Computed values

Zr3TiSb2P2 in P3m1 by r²SCAN -> bulk elastic modulus 120 GPa
rock-salt ErSb in Fm-3m by r2SCAN+rVV10 -> bulk elastic modulus 69 GPa
AlGe in No. 2 by r²SCAN -> bulk elastic modulus 63 GPa
Y8Ag2Ga in C2/m by r²SCAN -> bulk elastic modulus 53 GPa
Al2La2Si in No. 63 by r²SCAN -> bulk elastic modulus 68 GPa
C18La11Ru12 in No. 217 by r²SCAN -> bulk elastic modulus 147 GPa
Ga2Ti in No. 141 by r²SCAN -> bulk elastic modulus 117 GPa
Ir3NbW2 in No. 123 by r²SCAN -> bulk elastic modulus 328 GPa
As3SbSn2Zn2 in No. 5 by r2SCAN+rVV10 -> bulk elastic modulus 60 GPa
Bi3IrO7 in No. 2 by r²SCAN -> bulk elastic modulus 88 GPa
IrO6Y3 in No. 148 by r²SCAN -> bulk elastic modulus 104 GPa
CaCr2S4 in Imma by r²SCAN -> bulk elastic modulus 72 GPa
Au2Ga2Pd in No. 12 by r²SCAN -> bulk elastic modulus 115 GPa
BaF8Sn2V in No. 2 by r2SCAN+U -> bulk elastic modulus 34 GPa
Cl4GaK in No. 52 by r2SCAN+rVV10 -> bulk elastic modulus 14 GPa
Ba2Pd3ZnGa4 in P-4m2 by r²SCAN -> bulk elastic modulus 69 GPa
Al4AuCaGe2 in No. 166 by r²SCAN -> bulk elastic modulus 76 GPa
Co2Fe3NbO24P6 in No. 146 by r2SCAN+U -> bulk elastic modulus 139 GPa
As2ScY in No. 166 by r²SCAN -> bulk elastic modulus 86 GPa
Cs2Hg3Se4 in No. 72 by r2SCAN+rVV10 -> bulk elastic modulus 25 GPa
Nb4VMo3 in Pmmm by r²SCAN -> bulk elastic modulus 196 GPa
Ga2Sr3 in No. 15 by r²SCAN -> bulk elastic modulus 27 GPa
L12 Al3Sc by r²SCAN -> bulk elastic modulus 94 GPa; vs lab value: bulk modulus = 99 GPa (L1_2, 298 K)
C10H8CoN6O4S2 in No. 2 by r2SCAN+rVV10 -> bulk elastic modulus 20 GPa